Simulation summary

HSE06 hybrid DFT gives Pb4CdTe5 [C2/m] (at 4.5 GPa) a lattice constant a of 14.63 Å, a b-axis lattice constant of 4.424 Å, a lattice parameter c of 10.80 Å, a mass density of 8.601 g/cc, an average nearest-neighbor distance of 3.075 Å and a shortest center-to-vertex distance in the Cd coordination polyhedron of 2.994 Å.
r2SCAN meta-GGA gives C2 Hf1 Mo3 N2 [R3̄m] (remark: without LO-TO splitting) a maximum zone-center phonon frequency (no LO-TO splitting) of 683 1/cm.